Computed values

* B3BiAsSb (P3m1, trigonal): PBE Debye temperature from elastic wave velocities 434.7 K